DFT results

Within optB88-vdW//rev-vdW-DF2, SiHCl₂* on Si-terminated TaSi₂(10-12) precovered with 11.8 Si*/nm² (slab area 1.53 × 10⁻¹⁴ cm² per cell) (remark: the same calculation in rev-vdW-DF2 missed its lab check on clean surfaces) is found to have a formation energy referenced to gas-phase HCl, SiH₄ and H₂ of -2.65 eV.
one F atom replacing one O atom in amorphous Ga-Zn oxide (Ga:Zn atomic ratio 5:1) (for EF at the conduction band minimum and ½F₂ and ½O₂ reservoirs, at the oxygen site formerly bound to gallium at 1.82, 1.84 and 1.95 Å) was studied in DD-PBE0 (remark: a learned potential made the glass; not checked against measurements; one site in one model; may include the glass's own relaxation; includes a lasting rearrangement of the glass), where its defect formation energy, q = +1 equals 0.25 eV.
Within RPBE//rev-vdW-DF2, atomic H on mixed-terminated (Al/Sc) Al₃Sc(111) precovered with 8.6 CH₃ species per nm² (slab area 1.16 × 10⁻¹⁴ cm² per cell) (remark: the same calculation in rev-vdW-DF2 missed its lab check on clean surfaces) is found to have a reaction energy of formation from gaseous H₂ of -0.28 eV and an adsorption energy penalty vs. the clean surface (positive = weaker binding) of 0.02 eV.
SiH3 adsorbed on Si-terminated PtSi(011) (axes b < a < c) precovered with 6.3 Cl per nm² (1.58 nm² cell) was studied in rev-vdW-DF2 (remark: this method missed its lab check on clean surfaces; the surface itself rearranges), where its formation energy referenced to gas-phase SiH₄ and H₂ equals -0.28 eV and its adsorption energy penalty vs. the clean surface (positive = weaker binding) equals 0.61 eV.
oxygen interstitial in melt-quenched amorphous InGaZnO₄ (270 K/ps) (at a site where it rests at charge 0 as a peroxide ion, with O bonded to In at 2.15 Å, In at 2.21 Å, Zn at 2.36 Å, and O bonded to Zn at 1.99 Å, Zn at 2.12 Å, Fermi level at the conduction band minimum, against ½O2) was studied in DFT-r2SCAN (remark: a learned potential made the glass; not checked against measurements, and a related check on crystals missed; one site in one model), where its defect formation energy, q = 0 equals 0.50 eV and its defect formation energy, q = -2 equals -0.98 eV.
Within DFT-r2SCAN, Hf-site Ge near the a-HfO₂/a-SiO₂ interface (0.1 Å into the amorphous HfO2 from interface 2, at a site bonded to 7 O, Fermi level at the VBM of amorphous HfO2, against Ge and hcp Hf) (remark: one site in one model; includes a wider rearrangement of the stack; not checked against measurements) is found to have a formation energy (q = +2) of 6.53 eV.
Within r2SCAN+rVV10//rev-vdW-DF2, the CH₃O adsorbate on the Ir(111) slab with a pre-existing adlayer of 1.9 Cp rings/nm² (slab area 1.61 × 10⁻¹⁴ cm² per cell) (remark: the same calculation in rev-vdW-DF2 missed its lab check on clean surfaces; the layer has a lower arrangement that the search missed) is found to have a formation energy referenced to gas-phase CH₄, H₂O and H₂ of 1.07 eV.
Within r2SCAN+rVV10//rev-vdW-DF2, Hf(HCl)Cp(NH) adsorbed on Hf/N-terminated HfN(100) (remark: the same calculation in rev-vdW-DF2 missed its lab check; some starts fell apart, so it may be short-lived) is found to have a ΔE_form, energy zero set by solid Hf and CH₄, HCl, NH₃ and H₂ gases of 3.72 eV.
Within r2SCAN+rVV10//rev-vdW-DF2, AlCl2 adsorbed on Rh(111) precovered with 9.9 AlCl per nm² (1.01 nm² cell) (remark: the same calculation in rev-vdW-DF2 missed its lab check on clean surfaces; an adsorbed state may be short-lived; the slab's lower magnetic state isn't used) is found to have a formation energy w.r.t. Al(s) + HCl(g) + H₂(g) of -2.69 eV.
Within DFT-HSE06, an O vacancy near the interface of HfO2/SiO2 on Si(001) (model 2) (1.0 Å into the amorphous SiO2 from interface 3, the second interface of SiO2 with HfO2, at a site bonded to 2 Si, Fermi level at the VBM of Si, against O2 molecules) (remark: one site in one model; not converged with the cell's size; not checked against measurements) is found to have a formation energy (q = +2) of 5.97 eV.
Within DFT-r2SCAN, In_i near the amorphous SiO₂/amorphous InGaZnO₄ interface, model 2 (0.6 Å into the amorphous SiO2 from interface 1, bonded to 6 O at charge +3, bonded to 6 O at charge +1, Fermi level at the VBM of amorphous InGaZnO4, against tetragonal In) (remark: one site in one model; includes a wider rearrangement of the stack; not converged with the cell's size; not checked against measurements) is found to have a formation energy (q = +3) of -5.03 eV.
CH3CH2C adsorbed on Al/Cu-terminated θ-CuAl2(101) was studied in optB88-vdW//rev-vdW-DF2 (remark: the same calculation in rev-vdW-DF2 missed its lab check), where its formation energy referenced to gas-phase CH₄ and H₂ equals 2.88 eV.
Within HISS, interstitial O near the interface of amorphous HfO2 on monolayer MoS2 (0.0 Å into the monolayer MoS2 from interface 2, bonded to 1 Hf + 1 S at charge 0, bonded to 1 Hf + 1 S at charge -2, Fermi level at the VBM of monolayer MoS2, against O2 molecules) (remark: one site in one model; includes a wider rearrangement of the stack; not converged with the cell's size; not checked against measurements) is found to have a formation energy (q = 0) of -0.67 eV, a formation energy (q = -1) of 1.42 eV and a formation energy (q = -2) of 3.42 eV.
Within HSE06 (relaxed in HSE06), interstitial oxygen in amorphous indium gallium zinc oxide (In:Ga:Zn = 2:1:3) (at a site where it rests at charge 0 as a peroxide ion, with O bonded to Zn at 1.98 Å, Zn at 2.06 Å, Zn at 2.07 Å, and O bonded to Zn at 1.92 Å, In at 2.20 Å, Fermi level at the conduction band minimum, against ½O2) (remark: a learned potential made the glass; not checked against measurements, and a related check on crystals missed; one site in one model) is found to have a defect formation energy, q = 0 of 0.65 eV, a defect formation energy, q = -1 of 0.19 eV and a defect formation energy, q = -2 of -1.02 eV.
the C-site vacancy in the interface region of SiO₂ on a 4H-SiC(1-100) substrate (0.2 Å into the 4H-SiC from interface 2, at a site bonded to 1 O + 3 Si, Fermi level at the VBM of 4H-SiC, against graphite) was studied in DFT-HSE06 (remark: one site in one model; the defect moves or rebonds away from this site; not checked against measurements), where its formation energy (q = +2) equals -2.93 eV.
Within DFT-r2SCAN, near-interfacial O_i defect in an a-HfO₂/a-Al₂O₃ stack (3.2 Å into the amorphous HfO2 from interface 2, bonded to 1 Al + 1 Hf + 1 O at charge +2, bonded to 1 Al + 2 Hf at charge -2, Fermi level at the VBM of amorphous HfO2, against O2 molecules) (remark: one site in one model; includes a wider rearrangement of the stack; not converged with the cell's size; its depth differs with its charge; not checked against measurements) is found to have a formation energy (q = +2) of 0.44 eV.
The neutral V_Si defect in orthorhombic TiSi (titanium monosilicide) (Pnma, orthorhombic) was studied in RPBE on r2SCAN geometries (remark: not checked against measurements), where its E_form vs. elemental bulk Si equals 2.55 eV.
Within HISS, interstitial H near the interface of ZrO2/SiO2 on Si(001) (0.4 Å into the amorphous ZrO2 from interface 2, the first interface of SiO2 with ZrO2, bonded to 1 O at charge +1, bonded to 2 Zr at charge -1, Fermi level at the VBM of Si, against H2 molecules) (remark: one site in one model; includes a wider rearrangement of the stack; not checked against measurements) is found to have a formation energy (q = +1) of -0.77 eV.
Within rev-vdW-DF2, the H adatom on Al/Ni-terminated NiAl(110) at an initial Ni adatom coverage of 22.4 nm⁻² (slab area 0.94 × 10⁻¹⁴ cm² per cell) (remark: this method missed its lab check on clean surfaces) is found to have a reaction energy of formation from gaseous H₂ of -0.60 eV and an adsorption energy penalty vs. the clean surface (positive = weaker binding) of -0.29 eV.
SiH3 adsorbed on Si-terminated MnP-type RhSi(011) (axes b < a < c) precovered with 4.4 CH2CHCH2 per nm² (slab area 1.58 × 10⁻¹⁴ cm² per cell) was studied in optB88-vdW//rev-vdW-DF2 (remark: the same calculation in rev-vdW-DF2 missed its lab check on clean surfaces), where its formation energy referenced to gas-phase SiH₄ and H₂ equals -0.59 eV.
Within optB88-vdW//rev-vdW-DF2, hydrogen adatom on Si-terminated WSi₂(112) (tetragonal) bearing 7.2 preadsorbed hydrogen atoms per square nanometre (slab area 1.24 × 10⁻¹⁴ cm² per cell) (remark: the same calculation in rev-vdW-DF2 missed its lab check on clean surfaces; the layer rearranges into a higher form than its reference, and a lower one may exist) is found to have a reaction energy of formation from gaseous H₂ of -0.32 eV and an adsorption energy penalty vs. the clean surface (positive = weaker binding) of 0.27 eV.
Within rev-vdW-DF2, CH₃CH₂CH₂CH₂ adspecies on the Al termination of Ni₂Al₃(10-11) (remark: this method missed its lab check) is found to have a formation energy referenced to gas-phase CH₄ and H₂ of 1.61 eV.
a Ge vacancy near the SiO₂/relaxed Si₀.₂₅Ge₀.₇₅(001) interface (EF at the VBM of Si₀.₂₅Ge₀.₇₅, vs. Ge, 6.1 Å into the Si₀.₂₅Ge₀.₇₅ from interface 2, site bonded to 3 Ge + 1 Si) was studied in DFT-r2SCAN (remark: one site in one model; not converged with the cell's size; not checked against measurements), where its formation energy (q = +1) equals 3.63 eV.
SiH₂I/NbSi₂(10-12) (Si termination, N(CH₃)₂ precoverage 3.9 nm⁻²) (slab area 1.53 × 10⁻¹⁴ cm² per cell) was studied in rev-vdW-DF2 (remark: this method missed its lab check on clean surfaces; the layer rearranges into a higher form than its reference, and a lower one may exist), where its formation energy referenced to gas-phase SiH₄, HI and H₂ equals -1.42 eV.
Within rev-vdW-DF2, CH₂CH₂I adsorbed on Ru(0001) already carrying 4.9 C₂H₅ adsorbates per square nanometre (slab area 1.02 × 10⁻¹⁴ cm² per cell) (remark: this method missed its lab check on clean surfaces; an adsorbed state may be short-lived; the layer has a lower arrangement that the search missed; the search may have missed a lower arrangement of the layer) is found to have a formation energy referenced to gas-phase CH₄, HI and H₂ of 1.36 eV.
Within DFT-HSE06, one N atom replacing one O atom in amorphous Ga-Zn oxide (Ga:Zn atomic ratio 2:1) (mean of 3 sites, defect anion surrounded by 2 Ga and 1 Zn, Fermi energy at the conduction band edge, with respect to 1/2 N₂ and 1/2 O₂) (remark: a learned potential made the glass; not checked against measurements, and a related check on crystals missed) is found to have a defect formation energy, q = -1 of 3.65 eV.
Within DFT-r2SCAN, an As vacancy near the heterointerface of In₀.₅Al₀.₅As grown pseudomorphically on In₀.₅Ga₀.₅As(001) (8.1 Å into the In0.5Al0.5As from interface 2, at a site bonded to 2 Al + 2 In, Fermi level at the VBM of In0.5Ga0.5As, against grey As) (remark: one site in one model; includes a wider rearrangement of the stack; not checked against measurements) is found to have a formation energy (q = -2) of 4.89 eV.
Within rev-vdW-DF2, SiH2Cl adsorbed on Ru/Si-terminated CsCl-type RuSi(110) precovered with 3.1 PF3 per nm² (0.97 nm² cell) (remark: this method missed its lab check on clean surfaces) is found to have a formation energy referenced to gas-phase SiH₄, HCl and H₂ of -2.03 eV and an adsorption energy penalty vs. the clean surface (positive = weaker binding) of 0.20 eV.
Within DFT-HSE06, a near-interfacial C_i defect in the Al₂O₃-on-4H-SiC(0001) structure (4.0 Å into the amorphous Al2O3 from interface 2, the C face, (000-1), of 4H-SiC against Al2O3, bonded to 1 Al + 2 O at charge +2, bonded to 5 Al at charge -4, Fermi level at the VBM of 4H-SiC, against graphite) (remark: one site in one model; includes a wider rearrangement of the stack; its depth differs with its charge; not checked against measurements) is found to have a formation energy (q = -3) of 10.45 eV.
the MoBr₂ adsorbate on a Mo/Si-terminated (110) slab of tetragonal MoSi₂ was studied in RPBE//rev-vdW-DF2 (remark: the same calculation in rev-vdW-DF2 missed its lab check), where its formation energy w.r.t. Mo(s) + HBr(g) + H₂(g) equals -1.77 eV.
Within optB88-vdW//rev-vdW-DF2, Ta(CO)₂/ε-TaN(10-11) (N-terminated surface) (remark: the same calculation in rev-vdW-DF2 missed its lab check) is found to have an E_f (vs. Ta(s), CH₄(g), H₂O(g), H₂(g)) of 1.09 eV.
nitrogen incorporated in place of oxygen in an amorphous oxide of In, Ga and Zn in the atomic ratio 2:2:1 (O site, d(O–Ga) = 1.85, 1.86 Å and d(O–In) = 2.25 Å in the pristine structure, EF = E_CBM, chemical potentials from ½N₂ and ½O₂) was studied in DFT-HSE06 (remark: a learned potential made the glass; not checked against measurements, and a related check on crystals missed; one site in one model), where its defect formation energy, q = +1 equals 5.23 eV.